First-principles data

| compound | space group | system | theory | remark | result |
|---|---|---|---|---|---|
| MgPb2Br5Cl | Cm | - | PET-OMat-S (machine-learned potential) | - | ΔHf -1.30 eV atom⁻¹ |
| In2Al4P3As3 | P3m1 | +1% isotropic strain within the (0001) plane | HSE | - | out-of-plane strain normal to (0001) -0.516 % |
| RhGe2 | I4/mcm | - | HSE | - | B0 161 GPa |
| Ba2OsBiO6 | R-3 | +1.5% [1-100] uniaxial strain, lateral dimensions fixed | B3LYP | not the ground state | computed VBM–CBM gap 2.31 eV |